crystal  space group  case  theory  remark  result
gaseous [BH2Et]2  -  -  PBE0-D3(BJ)  -  shortest centre–ligand B–H bond length 1.195 Å; upper end of the range of central B to ligand H distances 1.320 Å; distance from the central B to the ligand C atom 1.577 Å; q_IAO of the central B -0.10 e; Bader charge of the central B atom 1.85 e; M–M distance, where M is the central atom 1.774 Å
gaseous NbBr5  -  10 Pa in 100 Pa of N2  unimolecular rate theory on PBE0-D3(BJ)  the same calculation in ωB97M-V missed its lab check on main-group rates  log10(k_max / s⁻¹) for total one-step unimolecular decomposition at 100 °C, with k_max an upper bound -12.3; log10(k_max / s⁻¹) for total one-step unimolecular decomposition at 200 °C, with k_max an upper bound -6.2; log10(k_max / s⁻¹) for total one-step unimolecular decomposition at 300 °C, with k_max an upper bound -2.6; log10(k_max / s⁻¹) for total one-step unimolecular decomposition at 400 °C, with k_max an upper bound -0.3; temperature at which the upper bound on the total single-step unimolecular decomposition rate constant reaches 0.01 s⁻¹ 325 °C
cubic Cu  Fm3̄m, No. 225  substitutional Rh (Cu site) at the 1/2⟨110⟩ dislocation of edge character, b = 1/2⟨110⟩, line direction ⟨112⟩, slip plane (111), defect spacing of 8.7 Å along the line  PBEsol  -  shortest interatomic distance to Rh in the bulk crystal 2.55 Å; Löwdin atomic charge on Rh (bulk) -0.41 e
diamond (C)  -  substitutional Cd dopant, chemical potentials referenced to the elemental phases  HSE06  not checked against measurements  formation energy for EF in the middle of the band gap 15.88 eV; ground-state defect charge for EF − EV = Eg/2 -1 e; defect formation energy of the +1 charge state for EF at the valence band edge 14.40 eV; defect formation energy of the 0 charge state for EF at the valence band edge 16.02 eV; defect formation energy of the -1 charge state for EF at the valence band edge 18.53 eV
perovskite SrTiO₃ with 3 Ti replaced by Sn in a supercell of 8 formula units  -  P1, one SQS, σij = 0, pseudocubic frame with a ≤ b ≤ c  PBEsol on r²SCAN+rVV10 geometries  not checked against measurements  average titanium Born charge along a 6.65 e; site-averaged b-axis Born effective charge of titanium 6.66 e; site-averaged BEC of Ti along c 6.10 e; average oxygen Born charge along a -2.79 e; site-averaged b-axis Born effective charge of oxygen -2.79 e; site-averaged BEC of O along c -2.78 e
HfCp(NMe2)3 adsorbed on chlorinated monoclinic HfO2(-111), with 2.3 terminal Cl and 6.9 bridging Cl per nm²  -  molecularly adsorbed at 0.76 per nm²  r²SCAN+rVV10  -  net atoms-in-molecules (Bader) charge on the adsorbate 0.03 e; adsorption-induced vacuum level shift -0.19 eV
Fe3Al2Si4  Cmcm  r2SCAN structure, axes a < c < b  PBEsol  -  ρ₀λ product along a (constant mean free path approximation) 9.63 ×10⁻¹⁶ Ω m²; ρ₀λ product along b (constant mean free path approximation) 190 ×10⁻¹⁶ Ω m²; c-axis ρ₀λ figure of merit in the constant-mean-free-path approximation 185 ×10⁻¹⁶ Ω m²; product of bulk resistivity and electron mean free path ρ0λ (constant λ, conductivity averaged over directions) 26.2 ×10⁻¹⁶ Ω m²
InP  -  H diffusing interstitially, path: the lowest for long-range travel, charge +1  PBEsol  the same calculation in r2SCAN missed its lab check  ΔP_min, lowest principal value of the transition-state elastic dipole tensor less the orientational average of the ground-state one (P > 0 for expansion) -8.3 eV; middle principal value of the elastic dipole difference between the transition state and the orientational average of the ground state, positive for expansion -2.0 eV; max. principal value of the migration dipole tensor, transition state minus orientational average of the ground state (> 0 for expansion) -1.5 eV
cubic O₃SrTi  -  Fe substitutional on Sr  HSE06  this method missed its lab check on levels  zero-phonon line energy E_ZPL for capture of a hole by the defect with charge 0 2.05 eV; Franck–Condon shift for hole capture at charge 0 1.07 eV; mean phonon energy ħω for hole capture at q = 0 62 meV; Huang–Rhys factor S (lower bound, hole capture, q = 0) 17.3; classical barrier ΔEb for non-radiative hole capture in the 0 charge state 0.22 eV; vertical emission energy for radiative hole capture by the 0 state 0.98 eV
SiCl₄ adsorbed on low-cristobalite SiO₂(101) with a surface NH₂ density of 4.9 nm⁻²  -  molecularly adsorbed at 0.61 per nm²  RPA@PBEsol//r²SCAN+rVV10  not checked against measurements; the surface is metastable, as it has a lower form  E_slab+ads − E_slab − E_ads,free -0.34 eV
Si₃₂P₄O₇₄ model of phosphosilicate glass with one phosphorus atom per eight silicon atoms  -  one Cl2 molecule, at the migration bottleneck of one glass model, inside a ring with 9 Si and 9 O members, centred 1.74 Å from the nearest atom before gas insertion, tightest contact 2.64 Å from guest Cl to host O  PBE0-D3(BJ) on r²SCAN+rVV10 geometries  not checked against measurements; the glass is a bond-switching model  permeation barrier (highest point on the lowest-barrier path through the glass, relative to the free gas) 1.62 eV; migration barrier from the lowest-energy site to the highest saddle point on the most favorable path through the glass 1.99 eV
α-Al₂O₃(0001) slab with a fluorinated surface holding 15.3 F per nm²  -  reaction Al(HCOO)* + 2 F* → Al vacancy + AlF2(HCOO)(g) at a top Al atom (originally bonded to 3 O and 3 F), 1.37 nm² supercell  rev-vdW-DF2//r²SCAN+rVV10  not checked against measurements  energy required for desorption of the etch product 3.13 eV